Simulation summary

WC run on rhombohedral PtCu4 (space group R-3m, No. 166) finished: density of states within about 0.4 eV of the Fermi energy = 0.329 states/eV per atom
r2SCAN meta-GGA run on trigonal ZrTi2N3 (space group P-3m1, No. 164), point defect Nb_Zr, 25% Nb-doped finished: density of states within about 0.4 eV of the Fermi energy = 0.401 states/eV per atom
r2SCAN meta-GGA run on monoclinic ordered Ge0.75Si1.25C (space group Pm, No. 6) finished: density of states within about 0.4 eV of the Fermi energy = 0.159 states/eV per atom
rev-vdW-DF2 run on orthorhombic NbMo (space group Cmmm, No. 65), neutral point defect Vac_Mo, 32-site supercell finished: density of states within about 0.4 eV of the Fermi energy = 0.797 states/eV per atom
DFT (PBE) run on tetragonal TiWAl4 (space group I-4m2, No. 119), point defect Nb_Ti, 1 of 4 replaced finished: density of states within about 0.4 eV of the Fermi energy = 0.567 states/eV per atom
DFT-LDA run on orthorhombic Co4Ni2PtCu5 (space group Pmm2, No. 25) finished: density of states within about 0.4 eV of the Fermi energy = 1.037 states/eV per atom, spin polarization near the Fermi level = -56.69 %, maximum atom-resolved spin moment = 1.717 μB
DFT (PBEsol) run on trigonal HfZr2N3 (space group P-3m1, No. 164) finished: density of states within about 0.4 eV of the Fermi energy = 0.309 states/eV per atom, shear modulus (VRH average) = 164.7 GPa, Young's modulus E in the Hill approximation = 411.4 GPa, elastic stiffness c11 = 483.3 GPa, elastic stiffness c12 = 149.9 GPa, elastic stiffness c13 = 187.7 GPa
DFT (PBEsol) run on Co2HfSi2 (space group I4/mmm), As substituting for Si, 1 in 10 finished: density of states within about 0.4 eV of the Fermi energy = 0.565 states/eV per atom
DFT (PBEsol) run on orthorhombic RuCo3Si8 (space group Cmmm, No. 65) finished: density of states within about 0.4 eV of the Fermi energy = 0.397 states/eV per atom
r2SCAN meta-GGA run on GeSi2C2Sn (space group P3m1), neutral Si vacancy (4-fold site), 24-atom cell finished: density of states within about 0.4 eV of the Fermi energy = 0.196 states/eV per atom
DFT (PBE) run on tetragonal Ba2NbTiO6 (space group P4/mmm, No. 123), neutral point defect Vac_Ba, 30-site supercell finished: density of states within about 0.4 eV of the Fermi energy = 0.115 states/eV per atom
DFT-LDA run on orthorhombic RuB2 finished: density of states within about 0.4 eV of the Fermi energy = 0.259 states/eV per atom